First-principles data

formula & space group & system & method & remark & result & observed \\
\hline
BiSbSe$_{3}$ & R3m & two-dimensional crystal, 2L & PBE+D3(BJ) & - & cleaving energy 0.4 J m⁻² & - \\
Pd & Fm-3m & (111) surface, 11.2 Å film & RPBE & doubtful: it includes the strain energy of another functional's geometry & E$_{surf}$ 1.1 J m⁻² & Pd (fcc, Fm-3m): mean surface energy = 2.1 J/m² \\
Al$_{5}$Cu$_{2}$IrNi$_{2}$ & Cm & - & DFT-PBE & - & E$_{f}$ -0.5 eV per atom & - \\
(0001)-oriented β-N$_{4}$Si$_{3}$ surface & - & 5.8 Å slab & MACE-MPA-0+D3(BJ) (machine-learned potential) & - & E$_{surf}$ 3.0 J m⁻² & N4Si3 (phase not stated): mean surface energy = 1.8 J/m² (powder, clean, not oxidised) \\
(100)-oriented GeO$_{4}$Zr surface & C2/m & 11.2 Å slab & DFT-PBEsol & - & mean NN distance 1.860 Å; geometric slab thickness excluding atomic radii 9.622 Å; min. internuclear distance 1.743 Å & - \\
C$_{2}$CrMo$_{3}$N$_{2}$ & P$\bar{3}$m1 & - & DFT-r2SCAN & doubtful & N(E) within ~0.4 eV of E$_{F}$ 0.380 states/eV per atom & - \\
HfZr & R$\bar{3}$m & - & DFT-PBEsol & - & N(E) within ~0.2 eV of E$_{F}$ 1.439 states/eV per atom; mean Fermi speed 4.734 10⁵ m/s & - \\
4H-Cu & P63/mmc & neutral Cu vacancy (site 1 of 2), 36-atom cell, from the pure elements & rSCAN & doubtful: it includes the strain energy of another functional's geometry & defect formation energy 1.1 eV & - \\
Ge$_{7}$Si & Pmn2$_{1}$ & antimony substitutional on silicon ($\mathrm{Sb_{Si}}$), 1/4 substitution & PET-OMAD-S+D3(BJ) (machine-learned potential) & - & ΔE$_{sub}$ 0.7 eV & - \\
In3PAs2 & P3m1 & (11-20) surface, 8.6 Å film & PBE+D3(BJ) & - & EA 3.9 eV & - \\
HfO$_{8}$Zr$_{3}$ & P$\bar{4}$m2 & - & DFT-PBEsol & - & a-axis lattice constant 3.580 Å; length of lattice vector c 10.34 Å & - \\
Mo$_{2}$STe$_{3}$ & P3m1 & neutral tellurium self-interstitial ($\mathrm{Te_{i}}$), 24 atoms/cell & DFT-PBE & - & computed energy of the lowest unoccupied state relative to the highest occupied state 0.000 eV & - \\
SSe$_{3}$TaW & P3m1 & neutral vacancy on the selenium sublattice ($\mathrm{V_{Se}}$) (site 2 of 3), 24-atom supercell, referenced to the pure elements & SevenNet-0 (machine-learned potential) & doubtful: it includes the strain energy of another functional's geometry & defect formation energy 3.1 eV & - \\
B$_{4}$Mo & Immm & - & PET-OMAD-S (machine-learned potential) & - & bulk modulus B$_{0}$ 272 GPa & - \\
NbO$_{8}$TaY$_{2}$ & C2 & neutral hydrogen interstitial ($\mathrm{H_{i}}$), 24 atoms/cell & HSE03 & - & computed widest gap in the density of states around E$_{F}$ 3.320 eV; computed energy of the lowest unoccupied state relative to the highest occupied state 1.488 eV; total spin moment m$_{s}$ of the cell 1 μ_B; largest on-site spin moment 0.817 μ_B & - \\
InN$_{2}$Sc & R$\bar{3}$m & titanium substitutional on indium ($\mathrm{Ti_{In}}$), biaxial ε$_{∥}$ = +1.6% in (0001) ({111} in cubic indices), 1/7 substitution & DFT-r2SCAN & doubtful & ΔE$_{sub}$ -2.7 eV & - \\
MnS$_{2}$Zn & - & (110) surface slab, ~7 Å thick ({100} of the parent cubic lattice), outermost Mn replaced by Mg & DFT (LDA) & - & magnetic moment 0.4 μ_B/atom & - \\
(110)-oriented AsTl surface & F$\bar{4}$3m & 9.0 Å slab & MACE-MPA-0 (machine-learned potential) & - & E$_{surf}$ 0.3 J m⁻² & - \\
S$_{8}$Sn$_{3}$Ti & R$\bar{3}$m & - & DFT-PBEsol & - & E$_{f}$ -0.6 eV per atom & - \\
AlCr$_{4}$CuS$_{8}$ & I$\bar{4}$m2 & manganese substitutional on chromium ($\mathrm{Mn_{Cr}}$), 1/8 substitution & DFT-PBE & - & ΔE$_{sub}$ 0.6 eV & - \\
GeSi$_{5}$ & Imm2 & neutral vacancy on the germanium sublattice ($\mathrm{V_{Ge}}$), 30 atoms/cell & DFT-PBE & - & computed energy of the lowest unoccupied state relative to the highest occupied state 0.000 eV & - \\
Si$_{2}$TaZr & R$\bar{3}$m & - & DFT-r2SCAN & - & N(E) within ~0.4 eV of E$_{F}$ 0.480 states/eV per atom & - \\
(11$\bar{2}$0)-oriented Ca$_{2}$P surface & R$\bar{3}$m & 6.2 Å slab & DFT-PBE & - & electron work function 2.8 eV & - \\
Ga$_{3}$InSe$_{4}$ & - & germanium substitutional on indium ($\mathrm{Ge_{In}}$) in a sheet, 1/4 substitution & DFT-r2SCAN & - & a-axis lattice constant 3.828 Å; unit-cell edge length b 6.668 Å; distance between the outermost atomic planes 5.061 Å; average distance from the dopant site to its 4 nearest neighbors 2.519 Å; areal strain based on area per atom 0.219 % & - \\
(100)-oriented CuH$_{2}$ surface & P4$_{2}$/mnm & 8.3 Å slab & PET-MAD-S 1.6 (machine-learned potential) & - & E$_{surf}$ 0.3 J m⁻² & - \\
SSe & P4/mmm & - & DFT (LDA) & doubtful: the cell and its end members may not have kept one structure & mixing energy relative to S and Se in the Pm$\bar{3}$m structure 18.08 meV per atom & - \\
NiAgIn4 & I422 & - & SevenNet-0 (machine-learned potential) & - & cell volume per atom 21 Å³/atom & - \\
AlNTi$_{2}$ & P6$_{3}$/mmc & neutral aluminum self-interstitial ($\mathrm{Al_{i}}$), 32 atoms/cell & DFT-PBEsol & - & greatest distance moved by any host atom 0.839 Å & - \\
NbSe2 & P63/mmc & sheet, 2 layers & PBE+D3(BJ) & - & N(E) within ~0.2 eV of E$_{F}$ 0.859 states/eV per atom & - \\
BiSbTe3 & R3m & sheet, 1 layer & r²SCAN+D4 & doubtful & ionization energy 5.3 eV & - \\
PtS$_{2}$Se$_{4}$Sn$_{2}$Te$_{2}$Zr & - & two-dimensional crystal & DFT-PBEsol & - & mixing enthalpy ΔH$_{mix}$ with respect to SnPtTeSSe$_{2}$ and SnZrTeSSe$_{2}$ in the same 2D structure 27.77 meV per atom & - \\
Bi$_{2}$Mg$_{2}$Yb & P$\bar{3}$m1 & neutral vacancy on the magnesium sublattice ($\mathrm{V_{Mg}}$), -1.2% biaxial strain in the (0001) plane, 30-atom supercell & r²SCAN+rVV10 & doubtful; 4f moments left out & total spin moment m$_{s}$ of the cell 0.334 μ_B; largest on-site spin moment 0.069 μ_B & - \\